When YLuC3N6 [R3] is calculated with DFT-HSE06, the onset of strong absorption (10 per μm) is 4.981 eV, the reflectance at 589 nm is 9.694 %, the refractive index at 589 nm is 1.904, the extinction coefficient at 589 nm is 0.000, the refractive index at 193 nm is 2.176 and the extinction coefficient at 193 nm is 0.725. When neptunium(III) chloride (NpCl<sub>3</sub>) [P6<sub>3</sub>/m] ([0001] axis strained by +1.5%, remaining dimensions unchanged) is calculated with DFT-HSE06, the onset of strong absorption (10 per μm) is 3.336 eV, the reflectance at 589 nm is 14.71 %, the refractive index at 589 nm is 2.244, the extinction coefficient at 589 nm is 0.000, the refractive index at 193 nm is 2.278 and the extinction coefficient at 193 nm is 0.309. We ran DFT-PBEsol on Mg<sub>4</sub>SSe<sub>2</sub>Te [C2] and found that its onset of strong absorption (10 per μm) is 3.678 eV, its reflectance at 589 nm is 18.56 %, its refractive index at 589 nm is 2.514, its extinction coefficient at 589 nm is 0.001, its refractive index at 193 nm is 2.061 and its extinction coefficient at 193 nm is 1.801. When Hf<sub>2</sub>TiS<sub>6</sub> [R-3] (pressure: 2 GPa) is calculated with HSE06+D3(BJ), the onset of strong absorption (10 per μm) is 2.104 eV, the reflectance at 589 nm is 36.59 %, the refractive index at 589 nm is 4.004, the extinction coefficient at 589 nm is 0.468, the refractive index at 193 nm is 2.209 and the extinction coefficient at 193 nm is 1.569. We ran r²SCAN+rVV10 on MgAl<sub>2</sub>GeO<sub>6</sub> [R-3] and found that its onset of strong absorption (10 per μm) is 6.266 eV, its reflectance at 589 nm is 7.293 %, its refractive index at 589 nm is 1.740, its extinction coefficient at 589 nm is 0.000, its refractive index at 193 nm is 2.034 and its extinction coefficient at 193 nm is 0.188. When Sr<sub>2</sub>Mg<sub>2</sub>SiGe [Pmc2<sub>1</sub>] is calculated with DFT-r2SCAN, the onset of strong absorption (10 per μm) is 1.460 eV, the reflectance at 589 nm is 50.79 %, the extinction coefficient at 589 nm is 2.372, the refractive index at 193 nm is 0.831 and the extinction coefficient at 193 nm is 1.808. When Al<sub>2</sub>SeSCl<sub>2</sub> [Pm] ([010] axis strained by +2.4%, remaining dimensions unchanged) is calculated with TASK, the onset of strong absorption (10 per μm) is 6.097 eV, the reflectance at 589 nm is 8.755 %, the refractive index at 589 nm is 1.841, the extinction coefficient at 589 nm is 0.000, the refractive index at 193 nm is 2.541 and the extinction coefficient at 193 nm is 0.217. We ran TASK on CaAg<sub>2</sub>S<sub>2</sub> [P-3m1] and found that its onset of strong absorption (10 per μm) is 3.907 eV, its reflectance at 589 nm is 19.20 %, its refractive index at 589 nm is 2.557, its extinction coefficient at 589 nm is 0.084, its refractive index at 193 nm is 2.380 and its extinction coefficient at 193 nm is 1.425. When VCoNiSi<sub>3</sub> [R3m] is calculated with MN15, the onset of strong absorption (10 per μm) is 2.878 eV, the reflectance at 589 nm is 41.27 %, the refractive index at 589 nm is 4.593, the extinction coefficient at 589 nm is 0.000, the refractive index at 193 nm is 2.436 and the extinction coefficient at 193 nm is 2.989. When Sn3HfS3Se5 [P3m1] (-1% biaxial strain in the (0001) plane) is calculated with HLE17, the onset of strong absorption (10 per μm) is 2.055 eV, the reflectance at 589 nm is 32.80 %, the refractive index at 589 nm is 3.600, the extinction coefficient at 589 nm is 0.518, the refractive index at 193 nm is 2.054 and the extinction coefficient at 193 nm is 2.254. We ran DFT-HSE06 on Ruddlesden-Popper Ba2SnO4 [I4/mmm] (+2% uniaxial strain along [110]) and found that its onset of strong absorption (10 per μm) is 5.252 eV, its reflectance at 589 nm is 9.972 %, its refractive index at 589 nm is 1.923, its extinction coefficient at 589 nm is 0.000, its refractive index at 193 nm is 2.341 and its extinction coefficient at 193 nm is 0.363. When LuAlB<sub>2</sub>O<sub>6</sub> [R-3] (under biaxial strain of +1.6% in the (0001) plane) is calculated with DFT-r2SCAN, the onset of strong absorption (10 per μm) is 6.865 eV, the reflectance at 589 nm is 8.204 %, the refractive index at 589 nm is 1.803, the extinction coefficient at 589 nm is 0.000, the refractive index at 193 nm is 2.200 and the extinction coefficient at 193 nm is 0.017. We ran DFT-PBEsol on tetragonal BIT (pressure: 7.5 GPa) and found that its onset of strong absorption (10 per μm) is 3.186 eV, its reflectance at 589 nm is 26.20 %, its refractive index at 589 nm is 3.097, its extinction coefficient at 589 nm is 0.000, its refractive index at 193 nm is 2.550 and its extinction coefficient at 193 nm is 2.186. Experiment gives Bi4Ti3O12 (phase not stated) at ambient pressure a refractive index of 2.6725 (at 589 nm). We ran DFT-PBEsol on InNbP<sub>2</sub>O<sub>8</sub> [C2/m] (pressure: 6 GPa) and found that its onset of strong absorption (10 per μm) is 1.112 eV, its refractive index at 193 nm is 1.686 and its extinction coefficient at 193 nm is 1.011. We ran DFT (LDA) on fcc argon [Fm-3m] and found that its onset of strong absorption (10 per μm) is 8.714 eV, its reflectance at 589 nm is 2.312 %, its refractive index at 589 nm is 1.359, its extinction coefficient at 589 nm is 0.000, its refractive index at 193 nm is 1.444 and its extinction coefficient at 193 nm is 0.000. In experiments on it, the refractive index is 1.29 (solid, 20 K). When Cu<sub>2</sub>MoSe<sub>4</sub> [I-42m] (+3.6% shear deformation between [100] and [001]) is calculated with r²SCAN+rVV10, the onset of strong absorption (10 per μm) is 1.626 eV, the reflectance at 589 nm is 34.52 %, the refractive index at 589 nm is 3.341, the extinction coefficient at 589 nm is 1.251, the refractive index at 193 nm is 1.615 and the extinction coefficient at 193 nm is 1.000. We ran PBE0 on selenious anhydride (SeO<sub>2</sub>) [Pmc2<sub>1</sub>] (under biaxial strain of +1.5% in the (100) plane, other dimensions fixed) and found that its onset of strong absorption (10 per μm) is 6.309 eV, its reflectance at 589 nm is 10.25 %, its refractive index at 589 nm is 1.942, its extinction coefficient at 589 nm is 0.000, its refractive index at 193 nm is 3.149 and its extinction coefficient at 193 nm is 0.360. Experimentally, unstrained SeO2 (P42/mbc) has a refractive index of 1.76 (at 589 nm). We ran DFT-HSE06 on Mg4HgS5 [R-3m] and found that its onset of strong absorption (10 per μm) is 3.577 eV, its reflectance at 589 nm is 19.56 %, its refractive index at 589 nm is 2.586, its extinction coefficient at 589 nm is 0.000, its refractive index at 193 nm is 3.267 and its extinction coefficient at 193 nm is 1.499. When Sr<sub>2</sub>Sc<sub>2</sub>O<sub>5</sub> [P4/mmm] is calculated with MS2, the onset of strong absorption (10 per μm) is 4.523 eV, the reflectance at 589 nm is 12.43 %, the refractive index at 589 nm is 2.089, the extinction coefficient at 589 nm is 0.000, the refractive index at 193 nm is 2.571 and the extinction coefficient at 193 nm is 1.372. When YbFCl [P4/nmm] (pressure: 6 GPa) is calculated with DFT-HSE06, the onset of strong absorption (10 per μm) is 8.754 eV, the reflectance at 589 nm is 7.692 %, the refractive index at 589 nm is 1.768, the extinction coefficient at 589 nm is 0.000, the refractive index at 193 nm is 1.956 and the extinction coefficient at 193 nm is 0.000. When CsTaAs<sub>2</sub>O<sub>8</sub> [C2/m] is calculated with LAK, the onset of strong absorption (10 per μm) is 4.809 eV, the reflectance at 589 nm is 8.177 %, the refractive index at 589 nm is 1.801, the extinction coefficient at 589 nm is 0.000, the refractive index at 193 nm is 1.831 and the extinction coefficient at 193 nm is 0.851. We ran TPSSh on Rb2CdGeSe4 [I-4] (on the lattice of K2CdGeSe4) and found that its onset of strong absorption (10 per μm) is 3.161 eV, its reflectance at 589 nm is 17.38 %, its refractive index at 589 nm is 2.430, its extinction coefficient at 589 nm is 0.000, its refractive index at 193 nm is 2.107 and its extinction coefficient at 193 nm is 1.596. We ran DFT-r2SCAN on distrontium stannate (Sr<sub>2</sub>SnO<sub>4</sub>) [P4<sub>2</sub>/ncm] (-1% uniaxial strain parallel to [001]) and found that its onset of strong absorption (10 per μm) is 4.763 eV, its reflectance at 589 nm is 10.23 %, its refractive index at 589 nm is 1.941, its extinction coefficient at 589 nm is 0.000, its refractive index at 193 nm is 2.453 and its extinction coefficient at 193 nm is 0.562. When silver aluminium diselenide (AgAlSe<sub>2</sub>) [P-4m2] (under biaxial strain of -3% in the (001) plane) is calculated with DFT-r2SCAN, the onset of strong absorption (10 per μm) is 3.296 eV, the reflectance at 589 nm is 21.30 %, the refractive index at 589 nm is 2.708, the extinction coefficient at 589 nm is 0.120, the refractive index at 193 nm is 2.409 and the extinction coefficient at 193 nm is 1.827. In the lab, unstrained AgAlSe2 (chalcopyrite, I-42d) shows a refractive index of 2.47. We ran DFT-PBEsol on Bi2SeO6 [Cmce] (on the lattice of Bi2TeO6) and found that its onset of strong absorption (10 per μm) is 1.441 eV, its reflectance at 589 nm is 24.12 %, its refractive index at 589 nm is 2.627, its extinction coefficient at 589 nm is 0.833, its refractive index at 193 nm is 2.763 and its extinction coefficient at 193 nm is 1.771. When ScSiO [R-3m] (at the lattice parameters of YSiO) is calculated with PBE0-1/3, the onset of strong absorption (10 per μm) is 2.629 eV, the reflectance at 589 nm is 30.35 %, the refractive index at 589 nm is 3.453, the extinction coefficient at 589 nm is 0.002, the refractive index at 193 nm is 1.633 and the extinction coefficient at 193 nm is 2.100. We ran r²SCAN+D3(BJ) on krypton (Kr) [Fm-3m] and found that its onset of strong absorption (10 per μm) is 8.714 eV, its reflectance at 589 nm is 3.397 %, its refractive index at 589 nm is 1.452, its extinction coefficient at 589 nm is 0.000, its refractive index at 193 nm is 1.564 and its extinction coefficient at 193 nm is 0.000. In the lab, Kr (solid, Fm-3m) shows a refractive index of 1.346 (at 546.1 nm, solid at the triple point). When AlGeP [P3m1] is calculated with rSCAN, the onset of strong absorption (10 per μm) is 2.526 eV, the reflectance at 589 nm is 32.28 %, the refractive index at 589 nm is 3.629, the extinction coefficient at 589 nm is 0.093, the refractive index at 193 nm is 1.309 and the extinction coefficient at 193 nm is 2.834. When Ag<sub>3</sub>TiF<sub>7</sub> [R3m] is calculated with DFT-PBEsol, the onset of strong absorption (10 per μm) is 2.497 eV, the reflectance at 589 nm is 14.86 %, the refractive index at 589 nm is 2.230, the extinction coefficient at 589 nm is 0.211, the refractive index at 193 nm is 1.872 and the extinction coefficient at 193 nm is 0.617. When Ga4Al4P5As3 [Pmm2] (at 8 GPa) is calculated with mBJ, the onset of strong absorption (10 per μm) is 3.646 eV, the reflectance at 589 nm is 25.47 %, the refractive index at 589 nm is 3.038, the extinction coefficient at 589 nm is 0.001 and the refractive index at 193 nm is 2.000. When carbon dioxide (CO<sub>2</sub>) [R-3m] is calculated with rVV10, the onset of strong absorption (10 per μm) is 7.551 eV, the reflectance at 589 nm is 5.617 %, the refractive index at 589 nm is 1.621, the extinction coefficient at 589 nm is 0.000, the refractive index at 193 nm is 2.009 and the extinction coefficient at 193 nm is 0.000. In experiments on CO2 (solid, Pa-3), the refractive index is 1.41 (at 589 nm). We ran HISS on K<sub>3</sub>Ag<sub>3</sub>SbAs [R3m] (pressure: 4.5 GPa) and found that its onset of strong absorption (10 per μm) is 2.277 eV, its reflectance at 589 nm is 31.86 %, its refractive index at 589 nm is 3.559, its extinction coefficient at 589 nm is 0.328, its refractive index at 193 nm is 1.342 and its extinction coefficient at 193 nm is 1.547.